DFT results

When the etch step HF(g) → F (on 1 Zr) + H (on 1 O) (HF splitting its H-F bond, starting over Zr and O) on hydroxylated m-ZrO₂(1̄11) (2.3 terminal OH, 2.3 bridging OH, 2.3 H₂O per nm²) (1.33 nm² supercell) is calculated with r²SCAN+rVV10, the ZPE correction to the activation energy from the adsorbed state is -0.01 eV, the ZPE correction to the transition-state energy relative to the separated reactants is 0.03 eV, the zero-point contribution to the adsorption energy of the reactant is 0.04 eV and the ZPE correction to ΔE_rxn (product relative to separated reactants) is 0.11 eV.
We ran PBEsol ΔSCF on r²SCAN geometries on a W atom (bonded to 10 W at 2.64 to 3.15 Å and 1 Hf at 3.18 Å; 3.8 Å from the defect's centre; in the electrode's outer plane) at C on O's site (1.4 Å outside the electrode's outer plane) in a stack of monoclinic HfO2(010) between W(110) electrodes (remark: atoms' shifts narrowly missed their lab check; one small model of the interface; atoms move off their sites) and found that its W 4f BE shift vs. the same atom without the defect is -0.44 eV, its initial-state part of the defect-induced W 4f BE shift (same atom, with vs. without the defect) is -0.45 eV and its W 4f chemical shift due to final-state effects, relative to the same atom in the defect-free system is 0.01 eV.
We ran B3LYP-D4/C-PCM on INT2 of the aqueous acid hydrolysis of the Si–O bond in the SiF₃–OSi(OH)₃ cluster (SiO₂ model) with H₃O⁺ (4 further explicit waters, etchant at 1 mol/L, associative path; at this point: adduct) and found that its Si–O_LG distance (LG: leaving group) is 1.658 Å.
We ran DD-r²SCAN on a Ti interstitial defect in zinc-blende gallium(III) arsenide (total spin moment of 2 μB in the +2 charge state and 3 μB in the +1 charge state) (remark: such values missed their lab check) and found that its Eem^vert (e⁻ capture, initial q = +2) is 0.73 eV, its optical ionization energy (vertical) for electron detrapping from charge +1 is 0.95 eV, its classical (Franck-Condon) emission energy for radiative hole capture at charge +1 is 0.39 eV and its vertical optical ionization energy, hole to the valence band, initial charge state +2 is 0.62 eV.
We ran r2SCAN on P bound to the Si vacancy in vanadium disilicide in P6₂22 (P coordinated by 5 V and 9 Si) and found that its net Bader charge of phosphorus is -1.10 e and its V_Bader(P) is 15.6 Å3.
When N substituting for O near the a-HfO₂/a-InGa₃Zn₂O₈ interface (a-InGa₃Zn₂O₈ side of interface 1, d = 0.6 Å) is calculated with TASK (remark: one site in one model; a metastable level in HSE06; includes a wider rearrangement of the stack; the same calculation in HSE06 missed its lab check), the thermodynamic transition level ε(+4/+3) relative to the valence band maximum of amorphous InGa₃Zn₂O₈ is 1.31 eV.
We ran TASK on an Al vacancy near the interface of Al2O3 on Al0.25Ga0.75N(0001) (4.1 Å into the Al0.25Ga0.75N from interface 2, the N face, (000-1), of Al0.25Ga0.75N against Al2O3, at a site bonded to 4 N) (remark: one site in one model; the defect moves or rebonds away from this site; not converged with the cell's size; the same calculation in HSE06 missed its lab check) and found that its effective U for charge state +3 is 0.76 eV.
We ran r2SCAN on Al-site K in ordered Ga₀.₁₂₅Al₀.₈₇₅N in Cm (chemically ordered alloy, 2a site, 4 N neighbors, mean bond length 1.90 Å) (remark: a lower state may be missing) and found that its no. of unpaired electrons for defect charge -1 is 1 and its no. of unpaired electrons for defect charge -2 is 0.0.
We ran rev-vdW-DF2 on N₂O* decomposition to N₂* and O* on the (111) face of iridium carrying 3.1 acetylacetonate groups per square nanometer (1.61 nm² cell, acac: acetylacetonate) (remark: the layer has a lower arrangement that the search missed; the search may have missed a lower arrangement of the layer) and found that its length of the breaking N-O bond in the transition state is 1.54 Å, its magnitude of the imaginary vibrational wavenumber at the saddle point, slab kept rigid is 358 cm⁻¹, its net Bader charge of the adsorbate at the transition state is -0.92 e and its ΔZPE‡ (forward) is -0.03 eV.
When an O atom (bonded to 2 In and 2 Zn; 2.81 Å from the defect) at an O vacancy holding one H (charge +1; as H on metal; the missing O was bonded to 1 In, 1 Ga and 1 Zn; nearest metals Zn at 1.9 Å, In at 2.2 Å, In at 3.0 Å, Zn at 3.1 Å and Zn at 3.1 Å) in amorphous In-Ga-Zn-O (In:Ga:Zn = 2:1:3) is calculated with HSE06 on r²SCAN geometries (remark: such values missed their lab check; a learned potential made the glass; includes a lasting rearrangement of the glass), the ¹⁷O C_Q is -2.50 MHz.
When Te-site Sn in Bi₃SbTe₆ in R3̄m (chemically ordered alloy, 6c lattice site, 3-fold coordinated by Bi at an average of 3.07 Å, atoms exchanged with the pure elemental phases) is calculated with rev-vdW-DF2 with HSE06 band edges (remark: not checked against measurements), the defect formation enthalpy with the Fermi energy at midgap is 1.10 eV and the stable charge state q at midgap EF is -2 e.
When substitutional Mo on the Ta site 3.3 Å below the N-terminated ε-TaN(101̄1) surface is calculated with RPBE on rescaled rev-vdW-DF2 geometries (remark: the same calculation in rev-vdW-DF2 missed its lab check on pure metals), the formation energy of substitutional Mo on the Ta site (referenced to the elemental solids) is 1.20 eV.
We ran r²SCAN+rVV10 on a free-standing (101) film of 8 cation layers cut from polar orthorhombic (Pca21) HfO2 (polar axis c, with 2 × (F⁻ added on the positive face and O replaced by F on the negative face) per 36 Å² cell) (remark: not checked against measurements; it may have no barrier to the lower form; only metastable) and found that its cation interlayer relaxation Δd_1,2 vs. bulk (counted from the P+ surface) is -8.5 %, its cation interlayer relaxation Δd_2,3 vs. bulk (counted from the P+ surface) is 3.6 %, its cation interlayer relaxation Δd_3,4 vs. bulk (counted from the P+ surface) is -4.8 %, its cation interlayer relaxation Δd_4,5 vs. bulk (counted from the P+ surface) is -0.9 %, its cation interlayer relaxation Δd_5,6 vs. bulk (counted from the P+ surface) is -1.8 % and its cation interlayer relaxation Δd_6,7 vs. bulk (counted from the P+ surface) is 11.4 %.
When the reaction SiH3Cl* → SiH2Cl* + H* on Si-terminated CoSi2(111) precovered with 2.7 Me-amd per nm² (1.49 nm² cell, Me-amd: N,N'-dimethylacetamidinate) is calculated with optB88-vdW//rev-vdW-DF2 (remark: the same calculation in rev-vdW-DF2 missed its lab check on clean surfaces' barriers; the layer has a lower arrangement that the search missed; the clean surface's cell may differ in width; DFT didn't follow the whole path; the clean surface's value is doubtful; it binds differently on the clean surface), the transition-state destabilisation relative to the clean surface, both energies referenced to the gas (positive = less stable) is -0.40 eV.
When Mg on Si's site next to a vacancy of O in alpha-quartz SiO2 in P3221 (net spin 0 μB at charge +2 and 1 μB at charge +1, in a metastable form at charge +1) is calculated with HISS (remark: it has rearranged away from the named sites; an unsure charge correction; this method missed its lab check), the (2+/+) thermodynamic transition level above the valence band edge is 2.47 eV and the (2+/+) thermodynamic transition level below the conduction band edge is 6.51 eV.
We ran r²SCAN+rVV10//rev-vdW-DF2 on the reaction TiCpCl3* → TiCl3* + (Cp)* on Al-terminated γ-TiAl(110) precovered with 7.3 Cl per nm² (1.37 nm² surface supercell) (remark: the same calculation in rev-vdW-DF2 missed its lab check on clean surfaces' barriers; the surface itself rearranges; the energy of spin polarization is rev-vdW-DF2's; the layer rearranges into a lower form than its reference; the program warned about an electronic state; counts from the reactant's rearranged layer; the search may have missed a lower arrangement of the layer; may include a further rebuilding of the surface; the layer is metastable; a lower path may have been missed; only an estimate, as no saddle converged; the slab's lower magnetic state isn't used) and found that its activation energy from the adsorbed reactant is 2.57 eV.
When interstitial O at the (111) twin boundary in MnP-type NiSi (one solute atom per 1.14 nm²) is calculated with r2SCAN (remark: not checked against measurements; the cut leaves faces that lie above the crystal's plain ones), the ΔW_sep per solute atom (Rice-Wang), as-cleaved solute site, negative for embrittlement is -1.16 eV, the solute-induced change in work of separation, without solute migration to a more stable surface site is -0.16 J/m² and the free-surface segregation energy from its most stable form, which pushes one Ni off its site into an interstice, in bulk NiSi (negative if bound) (solute left where the cleavage finds it) is -3.13 eV.
When Zn-site Cr in sphalerite (zinc(II) sulfide) (total spin moment of 4 μB in the 0 charge state and 5 μB in the -1 charge state) is calculated with HISS + one-dimensional multiphonon theory with HSE06 coupling (remark: other routes probably dominate; such values missed their lab check badly, and real capture can be far faster), the σn(T = 300 K) for direct multiphonon capture of an electron at a defect of charge 0 is 4.6e-21 cm².
When a pair made of Si-site B and Si-site Ti in β-trisilicon tetranitride (ground-state structure at each charge state q) is calculated with HSE06 (remark: the pair may not be bound; not checked against measurements), the charge-state -2 relaxation volume, Fermi level pinned to the valence band edge is 2.7 Å3 and the Ω_rel for q = -2 with EF at the conduction-band minimum is -1.8 Å3.
We ran PBEsol on r²SCAN geometries on an Pd atom dissolved interstitially in amorphous ZrB₂ (seeded in the largest open-volume sites and relaxed, site-averaged) (remark: the same calculation in r2SCAN missed its lab check; a learned potential made the glass; single hops understate the barrier to diffusion) and found that its minimum single-hop barrier is 2.28 eV and its E_sol at the TS of the minimum-barrier hop (vs. bulk Pd) is 1.68 eV.
When Ti-site Rh in rutile (titania) (total spin moment of 3 μB in the +2 charge state and 2 μB in the +1 charge state) is calculated with DD-r²SCAN (remark: depends on the cell's size; the host also self-traps holes; from an extrapolated curve; such barriers missed their lab check, and real ones can be far lower), the ΔEb for hole capture, q = +1 (classical, from potential energy curves along the configuration coordinate) is 0.05 eV and the hole capture barrier from Marcus theory (initial charge state +1) is 0.04 eV.
When Mg on Ga's site with added H near the interface of Si3N4 on the polar faces of GaN (0.9 Å into the GaN from its (0001) gallium-face interface with Si₃N₄ (interface 1)) is calculated with r2SCAN (remark: one site in one model; its depth differs with its charge; not checked against measurements), the passivation reaction energy relative to H₂ molecules, with the Fermi level at GaN midgap (negative if exothermic) is -1.63 eV.
When a pair made of Al-site Ge and Al-site Hf in sapphire (aluminium oxide) (charge +1, spin 1/2, about C3 symmetry, nucleus: Hf with 6 O at 2.03 to 2.06 Å, part of the defect, 2.78 Å from the atom with the most spin) is calculated with r²SCAN on HSE06 geometries (remark: this charge is never the stable one), the integrated spin magnetization in the atom's Voronoi volume is 0.021 electrons.
When a Zn atom (neighbours O at 1.94, 1.98, 1.98 and 2.01 Å; nearest metal In at 2.95 Å) in amorphous indium zinc oxide with an atomic In:Zn ratio of 2:1 (undefected host, quenched structure no. 6) is calculated with HSE06 ΔSCF on r²SCAN geometries (remark: not checked against measurements; a learned potential made the glass), the Zn 2p BE shift vs. mean Zn BE of the defect-free film is 0.08 eV.
When atomic I adsorbed on Ru(0001) precovered with 6.9 Cl per nm² (1.02 nm² cell) is calculated with optB88-vdW//rev-vdW-DF2 (remark: the same calculation in rev-vdW-DF2 missed its lab check on clean surfaces), the adsorption energy ΔE_ads (exothermic negative) is -2.30 eV and the shift in adsorption energy vs. the clean surface (positive if weaker) is 1.30 eV.
We ran HSE06 ΔSCF on r²SCAN geometries on a Zn atom (neighbours O at 1.89, 2.04, 2.07, 2.11 and 2.37 Å; nearest metal Zn at 2.93 Å; 2.5 Å from the defect) at interstitial H (charge +1; as a hydroxyl; nearest metals In at 2.5 Å, Zn at 2.5 Å, Zn at 2.5 Å, Ga at 2.8 Å and Zn at 3.1 Å) in amorphous InGaZnO₄ (remark: not checked against measurements; a learned potential made the glass; without the cell's charged background, about 0.2 eV higher per unit of positive charge) and found that its Zn 2p BE shift vs. mean Zn BE of the defect-free film is 0.21 eV.
We ran LAK on r²SCAN geometries on an O atom (bonded to 4 In; 2.99 Å from the defect) at interstitial H (charge -1; as H on metal; nearest metals In at 1.9 Å, In at 2.0 Å, In at 2.9 Å, Zn at 3.1 Å and Zn at 3.4 Å) in amorphous indium zinc oxide with an atomic In:Zn ratio of 5:1 (remark: such values missed their lab check; a learned potential made the glass; usually not the lowest form at this charge) and found that its ¹⁷O C_Q is -2.09 MHz.
We ran r²SCAN+rVV10//rev-vdW-DF2 on the reaction Ni(CH2CHCH2)(Cp)* → Ni(CH2CCH2)(Cp)* + H* on Si-terminated NiSi2(111) precovered with 5.2 CH3 per nm² (1.15 nm² surface supercell) (remark: the same calculation in rev-vdW-DF2 missed its lab check on clean surfaces' barriers; DFT didn't follow the whole path) and found that its activation energy from the adsorbed reactant is 1.90 eV and its ETS − E(gas-phase reactant) is 0.99 eV.
We ran LC-ωPBE-D3(BJ)/SMD//B3LYP-D4 with no outer waters on the aqueous conversion of [Ta(C5H9NO2)(OH)5] (octahedral, singlet, ligand bound by 1 carboxyl O, protonated at amine N) to [Ta(C5H8NO2)(OH)4] (octahedral, singlet, ligand bound by 1 amine N and 1 carboxyl O) (balanced by liquid water; ligand, in any protonation state: L-prolinate) (remark: not checked against measurements) and found that its standard free energy change ΔG° at 25 °C is -22.3 kJ mol⁻¹.
When a recoil event initiated on the oxygen sublattice of disilicon dinitride oxide (Si2N2O-type structure (a > b > c), 2 Si neighbours, 200 atoms, 0 K, knock-on launched ≈3° from one of its bond directions, towards that neighbour, 3° off the nearest bonded-neighbour direction, 84° to the c axis, 0.1 Å impact parameter with the Si atom 1.6 Å ahead) is calculated with r²SCAN molecular dynamics, the maximum PKA displacement at a recoil energy of 11.9 eV is 0.71 Å, the maximum PKA displacement at a recoil energy of 14.3 eV is 0.84 Å, the maximum PKA displacement at a recoil energy of 17.2 eV is 0.96 Å, the maximum PKA displacement at a recoil energy of 20.6 eV is 1.07 Å, the maximum PKA displacement at a recoil energy of 24.8 eV is 1.25 Å and the maximum PKA displacement at a recoil energy of 29.7 eV is 1.64 Å.
We ran ωB97X-D3(BJ) on the association complex formed by HfHCl₃ and BH₃ in the gas phase before they exchange ligands to yield HfH₂Cl₂ and BH₂Cl (singlet spin state) and found that its Hf–Cl separation for the bond that undergoes scission in the reaction is 2.32 Å, its bond order (Mayer) of the Hf–Cl bond broken on going from reactants to products is 1.19, its B–H separation for the bond that undergoes scission in the reaction is 1.25 Å, its bond order (Mayer) of the B–H bond broken on going from reactants to products is 0.66, its Hf-H bond distance (bond that forms during the reaction) is 2.11 Å and its Mayer bond order (MBO) of the Hf–H bond created during the reaction is 0.29.
We ran r2SCAN on a pair made of an Al vacancy and a H interstitial defect in rhombohedral perovskite lanthanum aluminum oxide (defect charge -2, C1 point symmetry) (remark: the structure changed as it relaxed) and found that its H–O bond length at the defect is 0.979 Å, its H...O separation between the hydrogen of the defect and the closest acceptor it points towards is 2.144 Å and its total spin magnetic moment is 0 μ_B.